CoP2O7 (P21)
functional: r2SCAN+U shifted to the HSE06 gap
theoretical onset energy in excess of the band gap Eg: 0.03 eV
photon energy at which the direct absorption coefficient reaches 10 μm⁻¹: 2.61 eV
α_dir(589 nm): 0.00 per μm
ideal solar cell efficiency η (thickness L = 0.5 μm, direct absorption): 13.0 %

Rb4CmF10 (P-1)
functional: r2SCAN shifted to the HSE06 gap
theoretical onset energy in excess of the band gap Eg: 0.02 eV
photon energy at which the direct absorption coefficient reaches 10 μm⁻¹: 1.80 eV
α_dir(589 nm): 5.1 per μm
ideal solar cell efficiency η (thickness L = 0.5 μm, direct absorption): 24.9 %

Br6KPuV (#163)
functional: r2SCAN+U+rVV10 shifted to the HSE06 gap
theoretical onset energy in excess of the band gap Eg: 0.07 eV
photon energy at which the direct absorption coefficient reaches 10 μm⁻¹: 5.08 eV
α_dir(589 nm): 0.00 per μm
ideal solar cell efficiency η (thickness L = 0.5 μm, direct absorption): 5.4 %

Cs2PdAt2Cl4 (I4/mmm)
functional: r2SCAN+rVV10 shifted to the HSE06 gap
theoretical onset energy in excess of the band gap Eg: 0.29 eV
α_dir(589 nm): 43 per μm

Cl3MoS2 (#14)
functional: r2SCAN+U+rVV10 shifted to the HSE06 gap
theoretical onset energy in excess of the band gap Eg: 0.14 eV
photon energy at which the direct absorption coefficient reaches 10 μm⁻¹: 2.62 eV
α_dir(589 nm): 0.00 per μm
ideal solar cell efficiency η (thickness L = 0.5 μm, direct absorption): 15.0 %

O7V3 (#4)
functional: r2SCAN+U shifted to the HSE06 gap
theoretical onset energy in excess of the band gap Eg: 0.13 eV
α_dir(589 nm): 8.3 per μm

Fe2PaWO8 (I-4m2)
functional: r2SCAN+U shifted to the HSE06 gap
theoretical onset energy in excess of the band gap Eg: 0.54 eV
α_dir(589 nm): 3.7 per μm
ideal solar cell efficiency η (thickness L = 0.5 μm, direct absorption): 14.9 %

Bi2O2Sr2Te3 (#12)
functional: r2SCAN shifted to the HSE06 gap + SOC
theoretical onset energy in excess of the band gap Eg: 0.05 eV
α_dir(589 nm): 58 per μm